First-principles data

According to DFT-r2SCAN, the (11$\bar{2}$4) Cu1 Si1 Y1 surface (space group #194) has a surface energy of 1.5 J m⁻².

According to DFT-r2SCAN, the (0001) Mo1 Sc1 Si1 surface (space group #189) has a surface energy of 2.0 J m⁻².

At the DFT-r2SCAN level, the (010) K2 O3 Zr1 surface (space group #62) shows a surface energy of 0.5 J m⁻².

According to DFT-r2SCAN, the (170) Al2 B2 Co1 Mn2 surface (space group #65) has a surface energy of 2.5 J m⁻².

At the DFT-r2SCAN level, the (100) Al1 F1 O4 Sr3 surface (space group #140) shows a surface energy of 1.1 J m⁻².

According to DFT-r2SCAN, the (110) Al1 H4 K1 surface (space group #62) has a surface energy of 0.2 J m⁻².

At the r²SCAN+rVV10 level, the (110) ordered CdTe$_{0.25}$Se$_{0.75}$ surface (space group #215) shows a surface energy of 0.4 J m⁻².

At the r²SCAN+rVV10 level, the (011) As4 S3 surface (space group #62) (remark: perhaps lowered by a distortion) shows a surface energy of 0.2 J m⁻².

According to DFT-r2SCAN, the (112) surface of Y2ZnSi3 (space group Fddd) has a surface energy of 1.0 J m⁻².

At the DFT-r2SCAN level, the (10$\bar{1}$1) Al1 C3 Zr4 surface (space group #194) shows a surface energy of 2.1 J m⁻².

According to r²SCAN+rVV10, the (100) Al5 As3 Se3 surface (space group #25) has a surface energy of 0.8 J m⁻².

At the r²SCAN+rVV10 level, the (010) surface of SrSi7N10 (space group Pc) shows a surface energy of 2.4 J m⁻².

At the DFT-r2SCAN level, the (10$\bar{1}$3) Au1 Sc1 Si1 surface (space group #187) shows a surface energy of 1.5 J m⁻².

According to r²SCAN+rVV10, the (130) surface of Ho4AlSe2 (space group Cmcm) has a surface energy of 1.0 J m⁻².

At the DFT-r2SCAN level, the (112) Cl1 F4 Na1 surface (space group #140) shows a surface energy of 0.2 J m⁻².

According to r²SCAN+rVV10, the (101) In2 Te4 Zn1 surface (space group #82) has a surface energy of 0.5 J m⁻².